Calculated properties

GaN, gallium-site manganese paired with gallium-site silicon, charge 0, spin 5/2, about Cs symmetry, nucleus: Ga with 4 N at 1.91 to 1.96 Å, 3.18 Å from the atom with the most spin / PBEsol on HSE06 geometries / quadrupole coupling eQVzz/h of ⁶⁹Ga -10.0 MHz / net spin on the atom (in its Voronoi cell) 0.013 electrons
beta-Ga2O3, oxygen-site carbon paired with gallium-site iron, charge +3, spin 2, on the Ga site with 6 O at a mean 2.00 Å and the O site with 3 Ga at a mean 1.87 Å, about Cs symmetry, nucleus: Ga with 4 O at 1.79 to 1.92 Å, 2.8 Å from the atom with the most spin, mean of 2 alike / PBEsol on HSE06 geometries / quadrupole coupling eQVzz/h of ⁶⁹Ga 34.3 MHz / net spin on the atom (in its Voronoi cell) 0.002 electrons
monoclinic O2Zr, zirconium-site gallium paired with zirconium-site tantalum, charge -1, spin 1/2, about C1 symmetry, nucleus: Ga with 6 O at 1.92 to 2.23 Å, part of the defect, 3.71 Å from the atom with the most spin / HSE06 hybrid DFT / quadrupole coupling eQVzz/h of ⁶⁹Ga 10.5 MHz / field-gradient asymmetry η 0.62 / net spin on the atom (in its Voronoi cell) 0.002 electrons / net s spin on the atom (in its PAW sphere) 0.002 electrons
ordered Hf0.5Zr0.5O2 (space group Pc), hafnium-site gallium paired with hafnium-site scandium, polar orthorhombic phase, Hf and Zr in alternate (001) planes, charge -1, spin 1/2, about C1 symmetry, nucleus: Ga with 6 O at 1.98 to 2.06 Å, part of the defect, 2.0 Å from the atom with the most spin / PBEsol on HSE06 geometries (remark: this charge is never the stable one) / quadrupole coupling eQVzz/h of ⁶⁹Ga 11.4 MHz / net spin on the atom (in its Voronoi cell) -0.007 electrons